Simulation summary

We ran DFT-PBEsol on Ir2MgO4 (Fd-3m, #227) (+3% biaxial strain in the (001) plane) (remark: doubtful) and found that its hole mass (harmonic mean over directions) is 3.590 m_e. We ran DFT-PBEsol on SnSi3O8 (Pmmm, #47) (+1% biaxial strain in the (001) plane) and found that its hole mass (harmonic mean over directions) is 1.376 m_e, its energy relative to the unstrained cell is 3.868 meV/atom and its mean in-plane stress, positive in tension is 7.303 GPa. When 27R-SiC (R3m) (+2% biaxial strain in the (0001) plane) is calculated with DFT-r2SCAN, the hole mass (harmonic mean over directions) is 0.506 m_e, the energy relative to the unstrained cell is 15.27 meV/atom and the mean in-plane stress, positive in tension is 11.50 GPa. In the lab, unstrained SiC (phase not stated) shows a hole mass of 1 m_e (mean value). When lead zirconate (Amm2, #38) (-0.8% uniaxial strain along [100]) is calculated with DFT-PBE, the hole mass (harmonic mean over directions) is 0.599 m_e, the energy relative to the unstrained cell is 0.568 meV/atom and the uniaxial stress, positive in tension is -1.450 GPa.